When ScVPd6 (P4/mmm, tetragonal) is calculated with r2SCAN + spin-orbit coupling, the orbital moments (spins along c, V) is -0.002 μB and the orbital moments (spins along a, V) is 0.005 μB.
When Ba3La2(CO3)5F2 (C2/m) (at 300 K) is calculated with r2SCAN meta-GGA, the frequency below which heat is carried (90%) is 154 cm-1.